Calculated properties

Q: What does r2SCAN+rVV10 give for LiIrBiAsO6 in R3, no. 146?
A: The direction-averaged hole mass mh (harmonic mean) is 4.369 m0.

Task: estimate the r2SCAN result for Zn2SnPbSb4 in I-4, no. 82.
Answer: mean atomic volume 32.3 Å³ per atom

Task: estimate the PBEsol result for RbK2ReO4 in I-4.
Answer: direction-averaged hole mass mh (harmonic mean) 4.793 m0, polycrystalline shear modulus in the Voigt-Reuss-Hill approximation 14.47 GPa, aggregate Young's modulus Y (VRH) 37.73 GPa, elastic stiffness coefficient c11 79.21 GPa and elastic stiffness coefficient c12 26.63 GPa

Q: What does r2SCAN give for HfZr3CN2 in Imm2, no. 44 (fixed HfNb3CN2 cell)?
A: The electron-phonon coupling strength λ is 1.037 and the average distance an electron travels between collisions at 300 K is 2.549 nm.

Task: estimate the HSE06 result for In6AlP7 in I-4m2, no. 119.
Answer: calculated band gap 1.65 eV

Q: What does optPBE-vdW give for Sr3SeTe2 in Immm, no. 71?
A: The mean atomic volume is 35.8 Å³ per atom.

Task: estimate the SevenNet-l3i5 (machine-learned potential) result for Ti3TaCN3 in P4/mmm, no. 123.
Answer: elastic stiffness coefficient c44 112.4 GPa, ν_VRH 0.284, longitudinal wave speed cL in a polycrystal 7.617 km s⁻¹, transverse sound velocity vt of the polycrystalline aggregate 4.184 km s⁻¹ and elastic Debye temperature θD 643.0 K

Q: What does r2SCAN give for Cd2SSe in R3m, no. 160?
A: The calculated band gap is 1.13 eV.